* Ge(110) covered by 1 ML F (one per top Ge atom), etch step (*Ge)GeF3 + Br(g) → *Ge• + GeBrF3(g) (Br• breaking the last Ge-Ge back bond; once the site has reacted with 2 F2), 1.36 nm^2 surface supercell: HSE06-D3(BJ)//r2SCAN+rVV10 with a ωB97M-V cluster correction (remark: not checked against measurements; without the halogen atom's spin-orbit coupling) E_ads before reaction (negative = bound) -0.16 eV
* amorphous In-Ga-Zn oxide (In:Ga:Zn = 1:3:6), O atom (bonded to 1 In, 1 Ga and 1 Zn; 1.51 Å from the defect) at interstitial H (charge +1; as a hydroxyl; nearest metals Ga at 2.4 Å, Ga at 2.5 Å, Zn at 2.6 Å, Zn at 2.7 Å and Ga at 2.9 Å): r2SCAN meta-GGA (remark: such values missed their lab check; a learned potential made the glass) ¹⁷O QCC (C_Q) 3.88 MHz, EFG asymmetry parameter η 0.17
* 2H-WS2 (#194), complex formed by a tantalum dopant on a tungsten site and the sulfur vacancy (Ta_W–V_S), 2H polytype, at the measured lattice, charge -1, atom: W with 5 S at 2.38 to 2.40 Å and 1 Ta at 3.04 Å, 2.4 Å from the defect: r2SCAN ΔSCF (remark: such values missed their lab check, which had only other elements) W 4f core-level binding energy shift from the defect-free crystal -0.69 eV, initial-state contribution to the W 4f core-level shift relative to the perfect crystal -0.62 eV, core-hole screening component of the tungsten 4f XPS chemical shift vs. the defect-free crystal -0.07 eV
* gaseous SiMe3(NC4H8), name: trimethyl(pyrrolidino)silane: binary-encounter-Bethe (BEB) theory on G0W0 levels//ωB97X-D3(BJ) (remark: this method missed its lab check) maximum total electron-impact ionization cross section 26.8 Å²
* SiH3 at the Si-terminated (111) surface of CoSi2 precovered by 1.3 iPr-amd per nm², 1.49 nm² cell, iPr-amd: N,N'-diisopropylacetamidinate: optB88-vdW//rev-vdW-DF2 (remark: the same calculation in rev-vdW-DF2 missed its lab check on clean surfaces) formation energy ΔE_f with respect to gaseous SiH4 and H2 -0.63 eV
* polar orthorhombic ZrO2 doped with 3.12% Mg (cation-site basis) with both compensating (1.56%) and uncompensated (1.56%) vacancies on the O sites, σ = 0, Zr31MgO62 SQS (one configuration), homogeneous P reversal through Pbcm, O anions traversing the metal planes: DFT-LDA (remark: the same calculation in r2SCAN+rVV10 missed its lab check; real films switch at far lower fields) forward-switching intrinsic E_c, from the steepest gradient of the energy–polarization path 13.2 MV/cm, backward intrinsic coercive field (maximum-slope estimate from the switching path) 12.9 MV/cm
* second intermediate in the aqueous cleavage of the Si-Si bond of SiF3-SiH2PH2 (a cluster model of phosphorus-doped silicon) by HF2⁻, 3 further explicit waters, etchant at 1 mol/L, associative path; at this point: adduct: B3LYP-D4/C-PCM length of the Si–Si bond to the leaving group 2.398 Å
* N(CH3)3* → CH3N(CH2)CH3* + H* step on the (101) face of Al/Cu-terminated θ-CuAl2: RPBE//rev-vdW-DF2 (remark: not checked against measurements) ΔE of reaction with adsorbates at infinite separation 0.53 eV
* Si_B-doped cubic BN (F-43m) at 6.25% B-site occupancy (5.3×10^21 cm^-3), periodic charge-neutral doping, pristine r2SCAN lattice constants, SOC not included: LAK on r2SCAN geometries (remark: not checked against measurements) ε_F − ε_c for the undoped host with a jellium background at matched electron concentration 1.112 eV
* a-InGaZnO (In:Ga:Zn = 1:2:1), O atom (bonded to 1 In and 2 Ga; 3.13 Å from the defect) at an O vacancy (charge +2; the missing O was bonded to 1 In, 1 Ga and 1 Zn; nearest metals Zn at 2.4 Å, Ga at 2.8 Å, In at 2.9 Å, Ga at 3.1 Å and Ga at 3.2 Å): HSE06 on r2SCAN geometries (remark: such values missed their lab check; a learned potential made the glass) ¹⁷O QCC (C_Q) 6.56 MHz
* a Ga vacancy with added H near the interface of Al2O3 on GaN(0001), 0.8 Å into the GaN from interface 1, the Ga face, (0001), of GaN against Al2O3: HISS (remark: one site in one model; the same calculation in HSE06 missed its lab check) -1/-2 trap level above the GaN valence band edge 2.24 eV
* amorphous In-Ga-Zn oxide (In:Ga:Zn = 2:3:1), O atom (neighbours Ga at 1.89 Å (which has 5 O), In at 2.12 Å (5 O), In at 2.34 Å (6 O), In at 2.42 Å (4 O); 2.52 Å from the defect) at an O vacancy (charge 0; the missing O was bonded to 2 In, 1 Ga and 1 Zn; nearest metals In at 1.9 Å, Ga at 2.2 Å, Zn at 2.4 Å, In at 2.8 Å and Ga at 3.5 Å), 1 eV broadening, energy scale calibrated to ZnO's measured peak: LAK with a full core hole on r2SCAN geometries (remark: such values missed their lab check; a learned potential made the glass) O K-edge onset energy (σ = 0.25 Mb) 531.42 eV, center of mass of the O K-edge XAS spectrum between 528 and 548 eV 538.34 eV, energy of the 1st of 4 peaks in the oxygen K-edge X-ray absorption spectrum 532.9 eV, photon energy of O K-edge absorption peak 2 of 4 538.1 eV, energy of the 3rd of 4 peaks in the O K-edge XAS spectrum 540.5 eV, position of the 4th of 4 absorption peaks at the O K edge 546.7 eV
* C_i near the Al2O3/4H-SiC(0001) interface, depth 3.1 Å in the amorphous Al2O3 from interface 1 with the Si-face (0001) 4H-SiC, bonds to 1 Al and 2 O when charged +2, to 4 Al when charged -4: HSE06 hybrid DFT (remark: one site in one model; its depth differs with its charge) total spin magnetic moment (q = -2) 0.00 μB, shortest bond length of the C atom, to O, charge state -2 1.627 Å, atomic charge of C in the intrinsic atomic orbital basis, charge state -2 -0.82 e
* (0001)-oriented β-Si3N4 covered by OH and NH species at respective areal densities of 6.0 and 6.0 per nm², etch step (*N)2(*NH)Si(OH) + H2O(g) + H2O(g) → (*N)(*NH)Si(OH)2 + *NH + H2O(g) (H2O breaking the Si-N back bond (to *N), with a second H2O as the proton's relay), supercell cross-section 1.50 nm²: r2SCAN+rVV10 (remark: not checked against measurements; the surface is metastable, as it has a lower form) energy of co-adsorption of both molecules prior to reaction (exothermic negative) -1.26 eV, overall reaction energy (isolated reactants to isolated products) 0.49 eV, rxn energy (sep. reactants → sep. products, best site found) -0.04 eV, adsorbed product complex energy with respect to the isolated reactants 0.02 eV
* bixbyite Y2O3, complex formed by a germanium dopant on an yttrium site and a germanium dopant on an yttrium site (Ge_Y–Ge_Y), charge -1, spin 1/2, on the Y site with 6 O at a mean 2.28 Å and the Y site with 6 O at a mean 2.28 Å, about C1 symmetry, nucleus: Ge with 3 O at 1.78 to 1.87 Å, part of the defect and with the most spin: PBEsol on HSE06 geometries (remark: this charge is never the stable one) nuclear quadrupole coupling constant C_Q of ⁷³Ge 27.6 MHz, Voronoi spin population of the atom 0.451 electrons
* initial complex formed between Hf(OH)Cl3 and H2O in the gas phase before protolytic cleavage to Hf(OH)2Cl2 and HCl, multiplicity = 1: ωB97X-D3(BJ) r(H–Cl) for the bond made in the reaction 2.66 Å, MBO of the H–Cl bond that forms in the reaction 0.02